Formula	Space group	System	Method	Remark	Result
LiGaSi2O6	C2/c	O vacancy, site 8f at 0.13 0.26 0.67	r2SCAN with HSE06 band edges	further charges may be stable; The perfect crystal gains by a distortion that a defect or a carrier set off in another calculation, so it is probably unstable at 0 K, and these numbers are for the undistorted form	transition level above valence band (+2/0) 3.65 eV; transition level below conduction band (+2/0) 2.86 eV
HfI₄	C2/c	niobium dopant on a hafnium site (Nb_Hf)	r2SCAN+rVV10 with HSE06 band edges	further charges may be stable	unpaired electrons (charge +1) 0.00; unpaired electrons (charge 0) 1; unpaired electrons (charge -1) 2